- Pt single atom on defective free-standing 1H-MoSe2 monolayer with a seven-atom vacancy (1 Mo + its 6 Se neighbours): r2SCAN+rVV10 (remark: this method missed its lab check; the empty opening is metastable) E_b at the lowest-energy site, relative to the free atom (positive = bound) 7.22 eV, energy of the Pt atom at its global minimum site, bulk Pt as reference -1.11 eV, energy at the most stable site relative to an adatom on the pristine sheet -4.24 eV
- gaseous Zr(NEt2)4, name: tetrakis(diethylamido)zirconium: PBE0-D3(BJ)//ωB97X-D3(BJ) (remark: not checked against measurements) IP_vert 6.70 eV, adiabatic ionization energy 6.46 eV
- Si(100)-(2×1), with one H on each dimer atom, etch step (*Si)2(*SiH)SiH + HCl(g) → (*Si)(*SiH)SiHCl + *SiH (HCl breaking the Si-Si back bond; biaxially strained by +2%), 1.23 nm² cell: HSE06-D3(BJ)//r2SCAN+rVV10 (remark: r2SCAN+rVV10 missed its lab check on barriers) forward barrier from the adsorbed state 1.35 eV, saddle-point energy relative to the separated-reactant asymptote 1.11 eV, energy barrier for the reverse reaction 1.40 eV, overall forward barrier (maximum energy rise between any two states in reaction order) 1.35 eV
- H_i near the a-ZrO2/a-Al2O3 interface, depth 0.6 Å from interface 1 into amorphous Al2O3, bonded to 1 O (charge +1), to 1 Al + 1 Zr (charge -1), E_F at VBM(a-ZrO2), relative to gas-phase H2 molecules: HISS (remark: one site in one model; the H stays a proton, with its electrons on the stack's own atoms; not checked against measurements) defect formation energy E_f for q = 0 1.45 eV
- alpha-quartz SiO2, B–F defect pair (B_Si–F_O), most favourable atomic arrangement for each defect charge: r2SCAN (remark: not checked against measurements) minimum principal component of the elastic dipole tensor for q = 0 (positive = expansive) -4.0 eV, P_2 (q = 0), elastic dipole tensor eigenvalue with P_1 ≤ P_2 ≤ P_3 (positive for expansion) -2.7 eV, highest principal component of the elastic dipole tensor, P_max (charge state 0, positive for expansion of the host) 2.4 eV
- bare Pt(111) surface, reaction pyridine → C5H4N* + H* (by C-H scission), simulation cell cross-section 1.07 nm²: RPBE//r2SCAN+rVV10 (remark: r2SCAN+rVV10 missed its lab check on barriers; its electronic state is in doubt) activation energy E_a referenced to the adsorbed state 0.27 eV, ΔE‡ relative to the separated reactants 0.45 eV
- gas-phase dissociative ionization e⁻ + Ru(CO)(CNMe) → Ru(CNMe) + CO⁺ + 2 e⁻, CNMe: methyl isocyanide: CCSD(T)//ωB97X-D3(BJ) (remark: not checked against measurements; some of this molecule's thresholds have a large triples correction; a ground state's spin is unsure) thermochemical threshold E_th(0 K) 16.14 eV
- gaseous RhH(CO)3, name: tricarbonylhydridorhodium: ωB97M-V//ωB97X-D3(BJ) r.m.s. radius of the attached electron's orbital in the geometry-optimised anion 2.1 Å
- carbon–osmium neutral-atom pair in isolation, head-on approach along the lowest potential curve found, at the stated c.m. energy: scalar-relativistic PBE0 (remark: not checked against measurements) internuclear separation at closest approach for E = 300 eV 0.643 Å, internuclear separation at closest approach for E = 1000 eV 0.4424 Å, internuclear separation at closest approach for E = 3000 eV 0.2948 Å
- a Ga dangling bond (backed by three N) near the interface of SiO2 on the polar faces of Al0.25Ga0.75N, 0.6 Å into the Al0.25Ga0.75N from interface 1, the metal face, (0001), of Al0.25Ga0.75N against SiO2, total charge 0, reaction: among the atoms of Ga• + HF, a step that breaks O-H and forms O-H: LC-ωPBE (remark: one path at one site in one model; not checked against measurements) E_FS relative to neutral DB + HF(g) -0.60 eV, ΔE_rxn (separated reactants → separated products) 0.42 eV
- amorphous InGaO_x (In/Ga = 1/5), O atom (bonded to 1 In and 2 Ga; 2.98 Å from the defect) at an O vacancy (charge 0; the missing O was bonded to 1 In and 3 Ga; nearest metals Ga at 1.3 Å, In at 2.2 Å, Ga at 2.4 Å, Ga at 3.0 Å and In at 3.5 Å): r2SCAN (remark: not checked against measurements; a learned potential made the glass; with the core hole its sign may differ) initial-state O 1s core-level shift (CLS) from the mean O binding energy in the defect-free film -0.03 eV, initial-state O 1s core-level binding energy shift relative to the same atom in the defect-free structure 0.00 eV
- vacuum-separated ZrO2 (010) slab containing 6 cation planes and constructed from the non-centrosymmetric orthorhombic structure (space group Pca2_1), polar axis: c, biaxial strain: -1.5%, adsorbates: none: r2SCAN+rVV10 (remark: not checked against measurements) effective coordination number (ECoN) of cation layer 1, counted from the surface (average of the two surfaces) 5.5, effective coordination number (ECoN) of cation layer 2, counted from the surface (average of the two surfaces) 6.8, effective coordination number (ECoN) of cation layer 3, counted from the surface (average of the two surfaces) 6.9
- β-Si3N4(0001) with 6.0 × 10¹⁴ cm⁻² OH and 6.0 × 10¹⁴ cm⁻² NH, reaction O-H* + Hf(MeCp)2Me(OMe) → O-Hf(MeCp)2Me* + MeOH (Hf(MeCp)2Me(OMe) = methoxo(methyl)bis(methylcyclopentadienyl)hafnium), 1.50 nm² slab cell, gas phase at 10 Pa: transition-state theory on ωB97M-V//r2SCAN+rVV10 (remark: r2SCAN+rVV10 missed its lab check on sticking probabilities; the slab has a lower form) base-10 logarithm of the per-site net rate in s⁻¹ at 150 °C, assuming no competing reactions -0.8, base-10 logarithm of the per-site net rate in s⁻¹ at 250 °C, assuming no competing reactions -1.6, base-10 logarithm of the per-site net rate in s⁻¹ at 350 °C, assuming no competing reactions -2.1, base-10 logarithm of the per-site net rate in s⁻¹ at 450 °C, assuming no competing reactions -2.5
- Si–N bond cleavage in the silicon nitride cluster model SiF3-N(SiH3)2 by HF with acetic acid in aqueous solution, associative reaction path, 1 M etchant as a preformed complex, 3 added explicit waters: ωB97M-V/SMD//B3LYP-D4 (remark: this method missed its lab check; ωB97M-V's Si-N barriers are far below those from measured etch rates) gas-phase ΔE_el part of the activation Gibbs energy at 25 °C -20.6 kJ/mol, implicit solvation contribution to the free energy barrier at 25 °C 63.9 kJ/mol, zero-point energy contribution to the Gibbs free energy of activation at 25 °C -3.8 kJ/mol, thermal enthalpy term ΔH‡_therm of the Gibbs energy of activation at 25 °C 3.0 kJ/mol, −TΔS‡ at 25 °C -9.7 kJ/mol
- NH2* on Al/Co-terminated CoAl(110), cell cross-section 0.91 nm^2: r2SCAN+rVV10//rev-vdW-DF2 (remark: not checked against measurements; the energy of spin polarization is rev-vdW-DF2's; the slab's lower magnetic state isn't used) adlayer formation energy per adsorbate at 9.9/nm², with gaseous NH3 and H2 as reference states -0.51 eV, adlayer formation energy per adsorbate at 11.0/nm², with gaseous NH3 and H2 as reference states -0.38 eV
- non-crystalline InGaZnO4 formed by cooling at 3 kelvin per picosecond, O atom (bonded to 2 In and 2 Ga at 1.91 to 2.43 Å), melt-quench model no. 4, without defects: r2SCAN (remark: such values missed their lab check; a learned potential made the glass; the sign means little, as η is near 1) electric quadrupole coupling constant C_Q of the O-17 nucleus 2.67 MHz, electric field gradient asymmetry parameter 0.95
- amorphous In-Ga-Zn oxide (In:Ga:Zn = 1:1:2), O atom (bonded to 1 In, 1 Ga and 1 Zn; 3.81 Å from the defect) at interstitial H (charge -1; as a hydroxyl; nearest metals Zn at 2.5 Å, In at 2.6 Å, Zn at 2.6 Å, Zn at 2.9 Å and Zn at 3.0 Å): LAK on r2SCAN geometries (remark: such values missed their lab check; a learned potential made the glass; it may ionize in a larger cell; metals trap two of the electrons, and in HSE06 such forms are almost never as stable as charge +1; includes a lasting rearrangement of the glass) electric quadrupole coupling constant C_Q of the O-17 nucleus 5.13 MHz
- aqueous-phase OH⁻ attack cleaving the Hf–N linkage of the Hf(OH)3-NHHf(OH)3 cluster representing an oxidized hafnium nitride surface, 1 M etchant, +3 explicit H2O, hydrolytic cleavage: LC-ωPBE-D3(BJ)/SMD//B3LYP-D4 (remark: this method missed its lab check; the change with temperature is unreliable; the metal has fewer neighbors than in many solids, so may react far more easily than its film; the metal may hold too few waters; ωB97M-V's barriers on metals are below measured ones; forms with a further bridge, which can be much lower, were left out) per-bond log10 TST rate (rate in s⁻¹) for 1 M etchant at T = 80 °C 5.8
- polar Pca2_1 Hf0.5Zr0.5O2(111) slab between the (0001) faces of two ruthenium electrodes shorted together, 6 cation planes thick, ordered alloy, hcp Ru strained to fit the film, abrupt single-domain model, polarization counted from cubic fluorite, with Al in place of all the outermost cations and 1/2 O removed for each outermost cation at its top interface, polarized toward the top interface: TASK on r2SCAN+rVV10 geometries (remark: not checked against measurements) Φ_n(top interface) − Φ_n(stoichiometric top interface) -0.24 eV
- HfO2 (Pca2₁), (011) thin film, +2% biaxial misfit strain, collective polarization reversal passing through the tetragonal structure: PBEsol (remark: the same calculation in r2SCAN+rVV10 missed its lab check; the tetragonal structure is distorted; real films switch at far lower fields) intrinsic coercive field for forward switching, from the steepest slope of the energy path 14.7 MV/cm, ideal coercive field from the steepest point of the switching energy profile, backward 14.7 MV/cm
- antipolar orthorhombic Hf0.5Zr0.5O2 (space group Pbca) in which lanthanum and aluminum substitute for 6.25% and 6.25% of the cations, respectively, and 3.12% of the oxygen sites are left empty to compensate, fully relaxed Hf14Zr14La2Al2O62 supercell, one special quasi-random structure: PBEsol (remark: not checked against measurements) smallest of the three pseudocubic lattice parameters 5.045 Å, intermediate pseudocubic lattice parameter 5.103 Å, longest pseudocubic axis 5.191 Å
- scandium-doped Hf0.5Zr0.5O2 in the polar Pca2_1 phase, Sc on 12.5% of cation sites with compensating V_O on 3.12% of O sites, (001) thin film under 0% biaxial strain, one quasirandom Hf14Zr14Sc4O62 supercell: r2SCAN+rVV10 volume per cation 33.44 Å^3, mean anion polar displacement (fluorite reference) 0.221 Å, σ_in-plane, mean (+ tensile, − compressive) 0.0 GPa
- tetragonal (P42/nmc) HfO2 with Y on 6.25% of the cation sites, compensating vacancies on 1.56% of the O sites and uncompensated vacancies on 1.56% of the O sites, stress-free, one quasi-random Hf30Y2O62 cell: r2SCAN+rVV10 (remark: the tetragonal cell is distorted, and is tetragonal only on average) average Bader charge of Y 2.26 e, average Bader charge of Hf 2.69 e, average Bader charge of O -1.38 e
- the gas-phase ion-pair formation e⁻ + NOI → NI⁺ + O⁻ + e⁻: PBE0-D3(BJ)//ωB97X-D3(BJ) (remark: not checked against measurements) thermochemical threshold E_th(0 K) 13.96 eV
- a shorted capacitor of wurtzite Al0.67Sc0.33N (0001) between Pt(111) electrodes, 8 cation planes thick, ordered alloy with zigzag chains of the rarer cation, fcc Pt strained to fit the film, single domain, with 1 N added for each outermost cation at its top interface, polarized away from the top interface, at the interface that the polarization points toward: r2SCAN+rVV10 (remark: not checked against measurements; an interface reacted) interfacial separation (outermost film cations to first electrode plane) 2.41 Å, first-layer buckling of the electrode 0.13 Å, net Bader charge on the half of the electrode adjacent to the interface -5.17 e/nm², ⟨q_Bader⟩ of the film's outermost N atoms -2.18 e, maximum height of the film's N atoms above its outermost cation plane -0.43 Å
- bulk LaCl3 in P63/m, etch reaction LaCl3(s) + 2 CH4(g) → LaCl(CH3)2(g) + 2 HCl(g): ωB97M-V//r2SCAN+rVV10 (remark: only r2SCAN+rVV10 has a lab check's verdict) energy of the overall reaction per atom removed 9.33 eV
- H2O adsorbed on bare RuAl(110), coverage 1.00 per nm², intact: RPBE minimum O-Ru distance between adsorbate O and surface Ru 2.46 Å
- distorted form of the adsorbate-free c-TaN(100) surface, surface Ta atom (bonded to 5 N, and to Cl of the adsorbate; 0.5 Å below the adsorbate-free surface's top heavy atom) beside reacted HCl (split into Cl (on Ta) and H (on Ta)), coverage = 0.65/nm2: RPBE ΔSCF on r2SCAN+rVV10 geometries (remark: its lab check passed, but had no case like this; the thin slab distorts; the surface is metastable, as it has a lower form; the slab is probably too thin, so it may be 0.4 eV off; its calibration, in a metal, may not carry over; other products may be lower) Ta 4f7/2 XPS peak position on a Fermi-referenced binding-energy scale calibrated with one measured line 23.96 eV
- gaseous Si(OH)4, name: tetrahydroxysilane: ωB97M-V without VV10//ωB97X-D3(BJ) dipole moment 0.00 D
- SiC in P6_3mc, no. 186, recoiling Si atom, 4H stacking, struck atom on one of the non-equivalent sites with 4 C first neighbours, 0 K cell of 192 atoms, knock-on direction [0.83 -1 0.17 -0.06], tilted 51° from the vector to a bonded neighbour, C atom 3.6 Å ahead along the recoil line and 0.6 Å off it, individual trajectory with 51.4 eV initial kinetic energy: r2SCAN molecular dynamics distance between the recoiling atom and its original site 415.77 fs into the recoil 3.11 Å
- H-stacked WS2-on-MoS2 bilayer in metal-over-metal (AbA CbC) registry, sites lettered from the bottom, anions in capitals, strained to a common lattice, doped by two symmetric gates, carriers at 300 K, atoms held fixed, steps are vacuum above minus below, each extrapolated to the plane midway between the outermost atoms: r2SCAN+rVV10 (remark: this method missed its lab check) electrostatic potential step at n_e = 3×10¹³ cm⁻² 305.8 mV
- acid dissociation [Ru(NH3)5(H2O)]²⁺ ⇌ [Ru(NH3)5(OH)]⁺ + H⁺ in water: ωB97M-V/C-PCM//B3LYP-D4 with no outer waters and a literature proton hydration energy (remark: the same calculation in ωB97M-V/SMD missed its lab check) dissociation constant (pKa, 25 °C) 15.4